First-principles data

According to rVV10, C9H9NO2 [P-1] (+2.4% biaxial strain in the (001) plane) has an E<sub>strain</sub> of 0.765 meV atom⁻¹ and a half-trace of the in-plane stress tensor (compression negative) of 0.538 GPa.
According to GFN1-xTB (tight binding), GaAl<sub>4</sub>P<sub>2</sub>As<sub>3</sub> [No. 160] (strained +5.4% in shear between [11-20] and [0001]) has an E<sub>strain</sub> of 5.384 meV atom⁻¹ and a shearing stress of 1.463 GPa.
According to SevenNet-0 (machine-learned potential), HgZnO<sub>2</sub> [No. 166] (-0.8% equibiaxial strain in (10-10)) (remark: doubtful: a label or description may not fit the structure that was computed) has an E<sub>strain</sub> of 1.671 meV atom⁻¹ and a half-trace of the in-plane stress tensor (compression negative) of -1.866 GPa.
According to PBEsol, CsRbLi<sub>2</sub>Br<sub>4</sub> [No. 44] (strained +1.2% in shear between [100] and [010]) has an E<sub>strain</sub> of 0.071 meV atom⁻¹ and a shearing stress of 0.062 GPa.
According to r2SCAN, moganite (SiO<sub>2</sub>) [No. 15] (-1.6% equibiaxial strain in (010)) has an E<sub>strain</sub> of 2.524 meV atom⁻¹ and a half-trace of the in-plane stress tensor (compression negative) of -1.583 GPa.
According to PET-MAD-S 1.6 (machine-learned potential), Mg<sub>3</sub>Zn<sub>3</sub>S<sub>4</sub>Se<sub>2</sub> [No. 156] (under uniaxial strain of +2% in the [1-100] direction) has an E<sub>strain</sub> of 1.876 meV atom⁻¹ and a uniaxial stress (tension positive) of 1.380 GPa.
At the PET-OMat-S (machine-learned potential) level, Ru2Ir9Co [P4/mmm] (-2.4% biaxial strain in the (001) plane) shows an E<sub>strain</sub> of 30.94 meV atom⁻¹ and a half-trace of the in-plane stress tensor (compression negative) of -15.50 GPa.
At the r2SCAN level, InGa<sub>4</sub>P<sub>3</sub>Sb<sub>2</sub> [No. 44] (under uniaxial strain of +1.6% in the [001] direction) shows an E<sub>strain</sub> of 1.486 meV atom⁻¹ and a uniaxial stress (tension positive) of 1.286 GPa.